{"compound": "lone Al ad-atom on Ta(100)", "method": "RPBE", "remark": "the same calculation in r2SCAN+rVV10 missed its lab check on barriers", "hopping diffusion barrier in the easiest direction [eV]": 1.270, "barrier for exchange with a surface atom [eV]": 1.701}
{"compound": "lone Pb ad-atom on Nb(110)", "method": "DFT-PBEsol", "remark": "the same calculation in r2SCAN+rVV10 missed its lab check on barriers", "hopping diffusion barrier in the easiest direction [eV]": 0.192}
{"compound": "Au/Cu(111) (single adatom, 3% biaxial compression)", "method": "RPBE", "remark": "not checked against measurements", "hopping diffusion barrier in the easiest direction [eV]": 0.043}
{"compound": "isolated Si atom adsorbed on the basal plane of single-layer 1T-SnS₂", "method": "rev-vdW-DF2", "remark": "the same calculation in r2SCAN+rVV10 missed its lab check on barriers", "hopping diffusion barrier in the easiest direction [eV]": 0.363}
{"compound": "lone Au adatom on biaxially stretched single-layer MoS₂ (1.5% tensile strain)", "method": "DFT-PBEsol", "remark": "the same calculation in r2SCAN+rVV10 missed its lab check on barriers", "hopping diffusion barrier in the easiest direction [eV]": 0.034}
{"compound": "adsorbed Pt monomer on Au(111) stretched biaxially by 3%", "method": "RPBE", "remark": "not checked against measurements", "hopping diffusion barrier in the easiest direction [eV]": 0.181, "barrier for exchange with a surface atom [eV]": 0.379}
{"compound": "one Na adatom on pristine θ-TaN(0001) with Ta termination", "method": "rev-vdW-DF2", "remark": "the same calculation in r2SCAN+rVV10 missed its lab check on barriers", "hopping diffusion barrier in the easiest direction [eV]": 0.026}
{"compound": "a single Zr adatom on monolayer MoSe2", "method": "HSE06//r²SCAN+rVV10", "remark": "the same calculation in r2SCAN+rVV10 missed its lab check on barriers; the adatom is metastable, as it's lower once it enters or rearranges the surface", "hopping diffusion barrier in the easiest direction [eV]": 0.578}
{"compound": "a single Mn adatom on W(110) under 1.5% of biaxial tension", "method": "r²SCAN+rVV10", "remark": "not checked against measurements", "hopping diffusion barrier in the easiest direction [eV]": 0.352}
{"compound": "single Zn atom adsorbed on monolayer WS₂", "method": "r²SCAN+rVV10", "remark": "this method missed its lab check on barriers", "hopping diffusion barrier in the easiest direction [eV]": 0.015}
{"compound": "one Sb adatom on O/TiN(111) (θ_O = 1 ML, O on the sites of the next N layer)", "method": "rev-vdW-DF2", "remark": "the same calculation in r2SCAN+rVV10 missed its lab check on barriers; an idealized termination", "hopping diffusion barrier in the easiest direction [eV]": 0.215}
{"compound": "lone Fe ad-atom on Rh(110)", "method": "DFT-PBEsol", "remark": "the same calculation in r2SCAN+rVV10 missed its lab check on barriers", "hopping diffusion barrier in the easiest direction [eV]": 0.452, "hopping diffusion barrier in the second easiest direction [eV]": 1.510, "barrier for exchange with a surface atom [eV]": 0.810}
{"compound": "lone Zn ad-atom on Mo(100)", "method": "r²SCAN+rVV10", "remark": "this method missed its lab check on barriers; the slab's magnetism may be an artefact", "hopping diffusion barrier in the easiest direction [eV]": 0.770, "hopping diffusion barrier in the second easiest direction [eV]": 0.895, "barrier for exchange with a surface atom [eV]": 1.431}
{"compound": "single Mo adatom on Al(111) with 0.25 ML Pd substituted into the top layer", "method": "r²SCAN+rVV10", "remark": "not checked against measurements; the adatom is partly embedded, or the surface buckles under it; functionals disagree on its spin; the added element's arrangement is assumed", "hopping diffusion barrier in the easiest direction [eV]": 0.781, "barrier for exchange with a surface atom [eV]": 0.044}
{"compound": "a single Fe adatom on bare ZrN(100)", "method": "rev-vdW-DF2", "remark": "the same calculation in r2SCAN+rVV10 missed its lab check on barriers; the program warned about an electronic state", "hopping diffusion barrier in the easiest direction [eV]": 0.873}
{"compound": "Mo on Pt(111)-supported pseudomorphic bilayer Ag (one adatom)", "method": "r²SCAN+rVV10", "remark": "not checked against measurements; the slab's magnetism may be an artefact; the added element's arrangement is assumed", "hopping diffusion barrier in the easiest direction [eV]": 0.019}